Computed values

Calculations on a surface Si atom (bonded to 3 O, and to Cl of the adsorbate; 1.2 Å below the adsorbate-free surface's top heavy atom) beside reacted AlCl3 (split into AlCl2 (on O) and Cl (on Si)) on dehydrated amorphous SiO$_2$ surface exposing strained silicon atoms and bearing 1.4 free OH groups per square nanometer (at a coverage of 0.69/nm²) with r2SCAN+rVV10 (remark: one small patch, and a learned potential made the glass; the surface is metastable, as it has a lower form; other products may be lower) yield a shortest Si–O bond length of 1.62 Å, a length of the longest silicon–oxygen bond of 1.65 Å and a bond length between surface Si and adsorbate Cl of 2.02 Å.